Calculated properties

* free-standing (100) slab of tetragonal (P42/nmc) HfO2 with 8 cation layers, indexed on a 3.6 × 3.6 × 5.2 Å cell, with 1 × (O replaced by 2 F) on each face per 37 Å² cell: r2SCAN+rVV10 (remark: not checked against measurements; it may have no barrier to the lower form; only metastable) average nearest-neighbour bond length in cation plane 1 counted inwards from the surface (mean of upper and lower faces) 2.068 Å, average nearest-neighbour bond length in cation plane 2 counted inwards from the surface (mean of upper and lower faces) 2.148 Å, average nearest-neighbour bond length in cation plane 3 counted inwards from the surface (mean of upper and lower faces) 2.137 Å, average nearest-neighbour bond length in cation plane 4 counted inwards from the surface (mean of upper and lower faces) 2.146 Å
* a free-standing (101) film of 8 cation layers cut from non-polar orthorhombic (Pbcn) Hf0.5Zr0.5O2, indexed on a 4.9 × 5.7 × 5.2 Å cell, Hf and Zr in alternate planes, with 3 H2O taken up on each face per 41 Å² cell: r2SCAN+rVV10 (remark: not checked against measurements) average nearest-neighbour bond length in cation plane 1 counted inwards from the surface (mean of upper and lower faces) 2.082 Å, average nearest-neighbour bond length in cation plane 2 counted inwards from the surface (mean of upper and lower faces) 2.088 Å, average nearest-neighbour bond length in cation plane 3 counted inwards from the surface (mean of upper and lower faces) 2.090 Å, average nearest-neighbour bond length in cation plane 4 counted inwards from the surface (mean of upper and lower faces) 2.091 Å
* a free-standing (110) film of 4 cation layers cut from α-PbO2-type (Pbcn) GeO2, indexed on a 4.3 × 5.3 × 4.8 Å cell, with 2 HF taken up on each face per 33 Å² cell: r2SCAN+rVV10 (remark: not checked against measurements) average nearest-neighbour bond length in cation plane 1 counted inwards from the surface (mean of upper and lower faces) 1.878 Å, average nearest-neighbour bond length in cation plane 2 counted inwards from the surface (mean of upper and lower faces) 1.890 Å